First-principles data

When monoclinic O5Ti2Zr (C2/m, monoclinic) is calculated with r2SCAN+U, the formation enthalpy is -3.18 eV atom⁻¹.

We ran r2SCAN on monoclinic GeS5Sr2Zn (P21/c, monoclinic) and found that its formation enthalpy is -1.47 eV atom⁻¹.

When orthorhombic BeMgO2 (Pmn21, orthorhombic) is calculated with r2SCAN, the formation enthalpy is -2.94 eV atom⁻¹.

When PdZrO3 (C2) is calculated with r2SCAN, the formation enthalpy is -2.40 eV atom⁻¹.